Simulation summary

| Compound | Space group | System | Functional | Remark | Result |
|---|---|---|---|---|---|
| RbTlI2(11-20) surface | R3m | 9.8-Å-thick slab | HISS | - | theoretical smallest valence-to-conduction band gap at the same k-point 4.005 eV |
| HfSnS3Se | Imm2 | - | hybrid DFT (HSE06) | - | theoretical smallest valence-to-conduction band gap at the same k-point 0.923 eV; harmonic average of the effective mass of holes over crystal directions 0.409 m0 |
| Cu2ZnSiSSe3(010) surface | Cm | 3.8-Å-thick slab | HSEsol | - | theoretical smallest valence-to-conduction band gap at the same k-point 3.087 eV |
| ordered Ga0.4Al0.6Sb | I-4m2 | - | BEEF-vdW | - | theoretical smallest valence-to-conduction band gap at the same k-point 0.780 eV |
| Ga5N2P3 | Imm2 | (100) surface, 3.6 Å film | HSEsol | - | theoretical smallest valence-to-conduction band gap at the same k-point 3.316 eV |
| K2PtCl6-type potassium hexachlorotitanate | - | - | HISS | - | theoretical smallest valence-to-conduction band gap at the same k-point 4.153 eV |
| ordered Hf0.4Zr0.2Ti0.4S2 | C2/m | atomically thin sheet, 1 monolayer | HSE06+D3(BJ) | - | theoretical smallest valence-to-conduction band gap at the same k-point 1.416 eV |
| MgCd2S3(010) surface | Immm | 10.7-Å-thick slab | hybrid DFT (HSE06) | - | theoretical smallest valence-to-conduction band gap at the same k-point 2.193 eV |
| YO2 | C2/m | (010) surface, 5.6 Å film | LAK | - | theoretical smallest valence-to-conduction band gap at the same k-point 2.607 eV |
| KRhSe2(11-20) surface | R3m | 5.7-Å-thick slab | r2SCAN+D3(BJ) | doubtful: the gap is so narrow that the bands may be crossed or inverted | theoretical smallest valence-to-conduction band gap at the same k-point 0.121 eV |
| vacancy-ordered double perovskite cesium hafnium bromide(111) surface | - | 18.7-Å-thick slab | hybrid DFT (HSE06) | - | theoretical smallest valence-to-conduction band gap at the same k-point 4.577 eV |
| Pb3Sn2SSe4(100) surface | I4/mmm | 8.5-Å-thick slab | HSEsol | - | theoretical smallest valence-to-conduction band gap at the same k-point 1.328 eV |
| K2PtH4(100) surface | P42/mnm | 8.3-Å-thick slab | DFT-PBEsol | - | theoretical smallest valence-to-conduction band gap at the same k-point 3.034 eV |
| Ba2YO3F | P4/nmm | - | hybrid DFT (HSE06) | - | theoretical smallest valence-to-conduction band gap at the same k-point 4.941 eV |
| Cd3Hg2Se5 | R3m | - | HSEsol | - | theoretical smallest valence-to-conduction band gap at the same k-point 0.525 eV |
| gamma-cesium lead iodide(001) surface | - | 8.8-Å-thick slab | hybrid DFT (HSE06) | - | theoretical smallest valence-to-conduction band gap at the same k-point 3.506 eV |